Q: What does DD-PBE0 on HSE06 geometries give for Ga on N's site in wurtzite GaN (P63mc) (charge +1, spin 3/2, about C3v symmetry)?
A: The total net spin on gallium atoms is 1.97 electrons and the total net spin on nitrogen atoms is 1.03 electrons.